- gaseous CH3CF3, name: 1,1,1-trifluoroethane: ωB97X-D3(BJ) Hirshfeld charge of the CH$_{3}$ group 0.07 e, Hirshfeld charge on the C atom not bonded to H 0.20 e, Hirshfeld charge on each F atom -0.09 e